First-principles data

According to LDA, Ag3In3Bi2 (Pm) (at 3 GPa) has a DOS within ~0.2 eV of E_F of 0.385 states/eV per atom.
At the r²SCAN level, monoclinic Pd3Ag3Sn2 (Pm) shows a DOS within ~0.2 eV of E_F of 0.411 states/eV per atom.